Computed values

formula, symmetry, case, method, remark, result
a-SiO₂ terminated by OH at an areal density of 4.1 nm⁻², -, "band of the O-H stretch of hydrogen-bonded OH bonded to Si (the lower in wavenumber of 2 such; one mode per cell) at the reacting site after the step O-H* + O-Ru(C5H5)* → (O)2Ru* + CpH (earlier: RuCp2 binds at O-H and loses Cp as CpH), cell covering 1.5 square nanometres", DFT-PBEsol, "such values missed their lab check in r2SCAN+rVV10; one small patch, and a learned potential made the glass; the product may have lower forms", vibrational frequency in the harmonic approximation 3215 cm^-1
rutile titanium dioxide, -, "Ag-for-Ti substitution (Ag_Ti), charge -2, spin 1/2, about C2h symmetry, nucleus: O with 2 Ti at 1.85 Å and 1 Ag at 2.12 Å, 2.12 Å from the atom with the most spin, mean of 2 alike", DFT-HSE06, -, a_iso(¹⁷O) -42.1 MHz; ¹⁷O anisotropic HFCC A_aniso (A∥ = A_iso + 2A_aniso) -7.29 MHz; ¹⁷O quadrupolar coupling constant CQ -2.62 MHz; asymmetry of the EFG tensor 0.39; Voronoi atomic spin population ρ 0.045 electrons; net s-electron spin within the atom's projector augmented-wave sphere 0.005 electrons
tetragonal Al₂AsSb, P4̄m2, "Rh-for-Al substitution (Rh_Al), ordered alloy", r²SCAN+rVV10 with HSE06 band edges, a charge may not be stable, maximum stable charge state 2 e
amorphous SiBCN with 8 at.% H (Si₂₈B₂₄N₅₄C₈H₁₀ model), -, "reaction B-C + CH3OH → B-OCH3 + H-C of one molecule with one B-C bond, at one 1.53 Å bond picked for a low transition state, with the attacked B bonded to 2 N and 1 C, and the leaving C to 2 B and 2 Si at angles of 86°, 113° and 129° to the bond, before the molecule comes", r²SCAN+rVV10, the glass is a bond-switching model, Bader charge on B at the site of attack 2.16 e; Bader charge of the leaving carbon -2.67 e
In vacancy with 2 added H atoms near the amorphous HfO₂/amorphous In₂O₃ interface, -, 0.8 Å from interface 1 on the amorphous In₂O₃ side, TASK, one site in one model; the glass itself may hold the carrier; involves a charge at which the stack's own anions bond to each other; the same calculation in HSE06 missed its lab check, (+1/-1) charge transition level above the VBM of amorphous In₂O₃ 0.24 eV
clean (110) surface of GaAs, -, "reaction As(CH3)3(g) → As(CH3)2* + CH3* (dissociative adsorption; As(CH3)2 goes to the As atom and CH3 to the Ga atom) at two bonded surface atoms (bare Ga and bare As), cell cross-section 1.35 nm² parallel to the surface", transition-state theory on HSE06-D3(BJ)//r²SCAN+rVV10, r2SCAN+rVV10 missed its lab check on barriers; a higher saddle may lie on the way; a lower path may exist, "log rate (base 10, s⁻¹ per free site) with the gas at 1 Torr as the initial state, at 400 °C -8.9; log rate (base 10, s⁻¹ per free site) with the gas at 1 Torr as the initial state, at 550 °C -7.0; log rate (base 10, s⁻¹ per free site) with the gas at 1 Torr as the initial state, at 700 °C -5.7; base-10 logarithm of the rate constant (s⁻¹) at 400 °C, with the adsorbed state as the initial state -6.6; base-10 logarithm of the rate constant (s⁻¹) at 550 °C, with the adsorbed state as the initial state -3.0; base-10 logarithm of the rate constant (s⁻¹) at 700 °C, with the adsorbed state as the initial state -0.5"
GeO₂/Ge(001) interface, -, "interstitial H (charge +1; 1.7 Å into the amorphous GeO2 from the interface; nearest its centre are H at 0.0 Å, O at 1.0 Å and O at 1.7 Å) in a stack", PBEsol on HSE06 geometries, atoms' shifts narrowly missed their lab check; one small model of the interface, defect-induced initial-state O 1s CLS of a single atom at 1.0 Å from the centre of the defect 2.13 eV; defect-induced initial-state O 1s CLS of a single atom at 1.7 Å from the centre of the defect 0.86 eV; defect-induced initial-state Ge 2p CLS of a single atom at 2.3 Å from the centre of the defect 1.07 eV; defect-induced initial-state Ge 2p CLS of a single atom at 2.5 Å from the centre of the defect 0.79 eV; defect-induced initial-state O 1s CLS of a single atom at 2.7 Å from the centre of the defect 0.64 eV; defect-induced initial-state O 1s CLS of a single atom at 3.0 Å from the centre of the defect 0.67 eV
amorphous In-Zn oxide (In:Zn = 2:1), -, "O atom (bonded to 2 In and 2 Zn; 3.73 Å from the defect) at interstitial H (charge +1; as a hydroxyl; nearest metals Zn at 2.4 Å, In at 2.6 Å, In at 2.8 Å, In at 2.8 Å and In at 3.4 Å)", LAK on r²SCAN geometries, such values missed their lab check; a learned potential made the glass; includes a lasting rearrangement of the glass, ¹⁷O quadrupolar coupling constant C_Q 2.40 MHz